Calculated properties

| formula | space group | case | theory | electron affinity (EA) [eV] |
|---|---|---|---|---|
| (001)-oriented NbAlSr4O8 surface | P2_1/c | terminated by AlO over O, from the bulk band edges | DFT-HSE06 | 1.01 |
| (001)-oriented Mn3KCs2F12 surface | C2/c | terminated by half a layer of K over Cs, from the bulk band edges | DFT-HSE06 | 2.49 |